## ordered In0.5Ga1.5NAs [Pm], +0.5% uniaxial strain along [010]
DFT-PBE results
longest distance from In to its first shell of neighbours: 2.665 Å
mean transverse strain: -0.141 %

## KBiHf2O6 [Amm2], +4.5% biaxial strain in the (001) plane
DFT-PBE results
volume: 15.2 Å³ per atom

## ScGaAlN3 [I4mm]
DFT-PBEsol results
calculated smallest direct gap: 0.716 eV

## La2LuAlO6 [P-6m2]
AM05 results
remark: doubtful: it includes the strain energy of another functional's geometry
formation energy: -3.38 eV per atom

## LaCu2Ge2 [I4/mmm], at 8 GPa
AM05 results
density of states within about 0.2 eV of the Fermi level: 0.260 states/eV per atom

## Sn3Pb2Si [Cm]
PET-OMat-S (machine-learned potential) results
lowest optical phonon at the zone centre (negative if imaginary): 20.38 cm⁻¹

## ZrSnS4 [P2/m]
PET-MAD-S 1.6+D3(BJ) (machine-learned potential) results
formation energy: -1.21 eV per atom

## Zr4CAs4 [I4/mmm], at 6 GPa
DFT-PBEsol results
lattice constant a: 4.577 Å
lattice constant c: 20.66 Å
density: 5.191 g/cm³
mean distance to the nearest neighbour: 2.447 Å
shortest distance from As to its first shell of neighbours: 2.525 Å
longest distance from As to its first shell of neighbours: 2.773 Å